Formula, Space group, Case, Method, Remark, Surface energy γ [J/m2]
(10-10) F6NiSn2 surface, "P-3, #147", 10.1 Å thick, GGA-PBEsol, -, 0.32
(100) Ni5V surface, "Cmmm, #65", 7.0 Å thick, HSE, doubtful: it includes the strain energy of another functional's geometry, 2.54
(11-20) ordered GeSe0.5Te0.5 surface, "R3m, #160", 4.1 Å thick, GGA-PBEsol, -, 0.29
(101) Au2Sn surface, "I4/mmm, #139", 13.6 Å thick, GGA-PBEsol, -, 0.76
(110) ClF3PdRb2 surface, "Amm2, #38", 5.3 Å thick, r²SCAN, -, 0.28
(11-20) N2PSnZr4 surface, "P-6m2, #187", 5.0 Å thick, r²SCAN, -, 1.66
(100) LaNiP2V surface, "I-4m2, #119", 7.6 Å thick, r²SCAN, -, 1.20
(001) trirutile-type Bi2MgO6 surface, -, 19.6 Å thick, PBEsol+D3(BJ), -, 2.04
Cd2SSe, Pmmn, "(010) surface, 11.0 Å film", HISS, doubtful: it includes the strain energy of another functional's geometry, 0.32
BaFeO6I, P312, "(11-20) surface, 7.9 Å film", r2SCAN+rVV10, not the ground state, 1.00
(100) CoCu3Ti4 surface, "I4mm, #107", 10.7 Å thick, r2SCAN+rVV10, -, 2.13
RbNa2AuO2, Pnnm, "(001) surface, 10.1 Å film", r²SCAN, -, 0.65
(0001) As8Pd3Rh surface, "R-3, #148", 10.4 Å thick, SevenNet-0 (machine-learned potential), "doubtful: the cells may differ in a second way, such as a distortion that only some of them made, so their differences needn't come from the stated change", 0.74
Zr2CrN3, Immm, "(001) surface, 9.3 Å film", MACE-MPA-0 (machine-learned potential), -, 2.20
FeZn2, I4/mmm, "(110) surface, 9.1 Å film", GGA-PBEsol, -, 1.67
(110) FeGa4Rh5 surface, "P4/mmm, #123", 6.3 Å thick, HSE, doubtful: it includes the strain energy of another functional's geometry, 1.63
(100) Al3As3In2P2 surface, "C2, #5", 13.6 Å thick, GGA-PBEsol, -, 1.00
(010) LaMg2Pd surface, "Cmcm, #63", 10.4 Å thick, r²SCAN, -, 0.96
LaPdNiSb2, P4/nmm, "(100) surface, 9.1 Å film", HSE, doubtful: it includes the strain energy of another functional's geometry, 0.90
(11-20) InSn surface, "P-6m2, #187", 4.9 Å thick, HSE12, doubtful: it includes the strain energy of another functional's geometry, 0.38
KAsF6 (potassium hexafluoroarsenate), "C2/m, #12", "(001) facet, 12.6 Å thick", HSE, -, 0.05
(001) Al8In surface, "I4/mmm, #139", 6.0 Å thick, LDA, doubtful: it includes the strain energy of another functional's geometry, 1.00
La3RuIn, P63/mmc, "(10-10) surface, 13.0 Å film", r²SCAN, -, 0.65
(010) Ag2GaS3 surface, "Cc, #9", 12.0 Å thick, LDA, doubtful: it includes the strain energy of another functional's geometry, 0.59
(110) pyrite-type GeN2 surface, -, 5.0 Å thick, PET-OMat-S (machine-learned potential), -, 1.93
(100) BFeY surface, "P4/nmm, #129", 3.5 Å thick, mBEEF, doubtful: it includes the strain energy of another functional's geometry, 2.01
(100) Al2AsBP2 surface, "I-4m2, #119", 5.5 Å thick, GGA-PBEsol, -, 0.96
(110) Cu4Mo surface, "I4/mmm, #139", 7.2 Å thick, PET-OMat-S (machine-learned potential), -, 1.77
FeF2 (ferrous fluoride), "C2/m, #12", "(110) facet, 3.7 Å thick", WC, not the ground state; doubtful: it includes the strain energy of another functional's geometry, 0.42
(100) AsRhS surface, "Pmn21, #31", 9.1 Å thick, r2SCAN+SOC, -, 1.53
(110) Al4IrNi2Rh surface, "P4/mmm, #123", 10.4 Å thick, PET-OMat-S (machine-learned potential), -, 1.62
UB12 (uranium dodecaboride), "Fm-3m, #225", "(001) facet, 7.4 Å thick", HSE, doubtful: it includes the strain energy of another functional's geometry, 4.32